Computed values

With ωB97M-V//ωB97X-D3(BJ), we obtain for the reactant complex of the gas-phase abstraction Ga(CH3)3 + H → Ga(CH2)(CH3)2 + H2 (doublet) (remark: not checked against measurements) an enthalpy at 298 K relative to the separated reactants of -37.4 kJ/mol.